At the rev-vdW-DF2 level, an ordered monolayer of the amine C10H6F17N (R-NH2 → RNH2*, R = 1H,1H,2H,2H-perfluorodecyl) on clean rutile TiO2 (110) surface (2.61 molecules per nm², 1 per cell) (remark: this kind of calculation missed its lab check; sensitive to the slab's thickness) shows a monolayer height, measured from the uncoated surface's highest atom to the molecules' highest atom with H omitted of 10.0 Å.